Computed values

formula & space group & system & method & remark & result \\
\hline
Sr$_{2}$ZnS$_{3}$ & Pnma, no. 62 & temperature: 300 K & DFT-r2SCAN & - & frequency below which heat is carried (50%) 51 cm-1; frequency below which heat is carried (90%) 126 cm-1 \\
Ba2AuN & R-3m & - & r2SCAN+rVV10 and r2SCAN & - & electron Frohlich coupling 0.577; electron polaron binding 20 meV; electron polaron mass 0.27 m_e; mean longitudinal polar phonon 34 meV \\
TiF4 & P21/c & - & r2SCAN+rVV10 & - & mean phonon frequency (Ti) 355 cm-1; mean phonon frequency (F) 316 cm-1 \\
Ca$_{2}$NI & P6$_{3}$/mmc, no. 194 & temperature: 300 K & DFT-r2SCAN & - & lattice thermal conductivity within one 100 nm grain (a) 3.8 W/(m K); lattice thermal conductivity within one 100 nm grain (b) 3.8 W/(m K); lattice thermal conductivity within one 100 nm grain (c) 1.6 W/(m K) \\
Li$_{5}$ReO$_{6}$ & C2/m, no. 12 & - & DFT-r2SCAN & - & mean on site force constant (Li) 58 N/m; mean on site force constant (Re) 789 N/m; mean on site force constant (O) 232 N/m \\
BiVO$_{4}$ & Pbcn, no. 60 & temperature: 300 K & DFT-r2SCAN & - & median free path (heat carriers) 1.2 nm; median speed (heat carriers) 1.9 km/s; median lifetime (heat carriers) 0.82 ps \\
Mg$_{2}$SnGeP$_{4}$ & I-4, no. 82 & - & DFT-r2SCAN & - & highest phonon frequency 404 cm-1; highest longitudinal phonon frequency at gamma 404 cm-1; mean phonon frequency 243 cm-1; Debye temperature of the mean phonon frequency 466 K; widest phonon gap 0 cm-1; zero point energy 45.2 meV/atom \\
Cu2HgSnTe4 & I-42m & - & r2SCAN+rVV10 & - & rms displacement along one axis at 298 K (Cu) 0.140 Å; rms displacement along one axis at 298 K (Hg) 0.155 Å; rms displacement along one axis at 298 K (Sn) 0.113 Å; rms displacement along one axis at 298 K (Te) 0.116 Å \\
CrRhBr$_{6}$ & C2, no. 5 & temperature: 600 K & r2SCAN+U+rVV10 & - & cubic forces at classical thermal displacements percent of harmonic 23; four phonon percent of heat carrying phonons scattering 13; tunnelling percent of conductivity 4 \\
BaSi$_{2}$O$_{2}$N$_{2}$ & Cmc2$_{1}$, no. 36 & - & DFT-HSE06 & - & electronic permittivity 3.49; refractive index 1.87; birefringence 0.052; reflectance below the gap 0.092; electronic polarisability 10.1 Å³ per formula unit \\
SrAu2Ga2 & P4/nmm & - & DFT-r2SCAN & - & superconducting temperature at other mu star (0.10) 2.1 K; superconducting temperature at other mu star (0.16) 1.0 K \\
In$_{7}$GaO$_{12}$ & C2/c, no. 15 & - & DFT-r2SCAN & without LO-TO splitting & highest zone-center phonon 637 cm-1 \\
Ca2YNbO6 & P21/c & at 300 K & DFT-r2SCAN & - & median free path (heat carriers) 15 nm; median speed (heat carriers) 3.5 km/s; median lifetime (heat carriers) 3.9 ps \\
Mg$_{3}$VO$_{4}$ & Cmmm, no. 65 & - & r2SCAN+U & - & nearest neighbours (Mg–O) 2.08 Å; nearest neighbours (V–O) 2.15 Å \\
BaSr$_{2}$O$_{3}$ & Immm, no. 71 & - & DFT-r2SCAN & - & electronic permittivity 3.66; ionic permittivity 24.7; refractive index 1.91; birefringence 0.008; reflectance below the gap 0.098; electronic polarisability 12.5 Å³ per formula unit \\
Cd$_{2}$TeS & I-42d, no. 122 & - & r2SCAN and r2SCAN+rVV10 & - & refractive indices for light polarised (across c) 2.564; refractive indices for light polarised (along c) 2.583 \\
RbZrS$_{2}$F & P2$_{1}$/m, no. 11 & temperature: 300 K & r2SCAN+rVV10 & - & frequency below which heat is carried in 100 nm grains (50%) 56 cm-1; frequency below which heat is carried in 100 nm grains (90%) 255 cm-1 \\
marcasite-type RuP$_{2}$ & - & - & DFT-r2SCAN & - & vibrational free energy (50 K) 57 meV/atom; vibrational free energy (100 K) 56 meV/atom; vibrational free energy (200 K) 49 meV/atom; vibrational free energy (298 K) 33 meV/atom; vibrational free energy (600 K) -53 meV/atom; vibrational free energy (1000 K) -225 meV/atom \\
BiSeBr & Pnma, no. 62 & - & r2SCAN+rVV10 & - & percent change of axes for 1 percent of volume (a) 0.13; percent change of axes for 1 percent of volume (b) 0.13; percent change of axes for 1 percent of volume (c) 0.74 \\
Sc2HfAl9 & P4/mmm & - & PBEsol with spin–orbit coupling & - & plasma energy 5.4 eV; root mean square Fermi speed 0.73 ×10⁶ m/s; states of both spins at Fermi level 0.34 per eV per atom; electron phonon coupling lambda 0.26; transport electron phonon coupling 0.27; phonon energy below which half of the transport coupling lies 30 meV \\
RhPTe & Pbca & - & DFT-r2SCAN & - & vibrational free energy (50 K) 41 meV/atom; vibrational free energy (100 K) 39 meV/atom; vibrational free energy (200 K) 25 meV/atom; vibrational free energy (298 K) 2 meV/atom; vibrational free energy (600 K) -111 meV/atom; vibrational free energy (1000 K) -320 meV/atom \\
Y$_{3}$Mg$_{3}$RhCuZn & P-6, no. 174 & - & DFT-r2SCAN & - & superconducting gap 0.077 meV; London penetration depth 66 nm; coherence length 700 nm; Sommerfeld coefficient with phonon enhancement 23 mJ/(K² mol of formula units); states of both spins at Fermi level 0.76 per eV per atom; plasma energy 3.6 eV \\
FeVF6 & R-3 & at 300 K & r2SCAN+U & - & cubic forces at classical thermal displacements percent of harmonic 19; four phonon percent of heat carrying phonons scattering 10; tunnelling percent of conductivity 6 \\
18H-SiC & - & - & DFT-r2SCAN & - & mean on site force constant (Si) 420 N/m; mean on site force constant (C) 406 N/m \\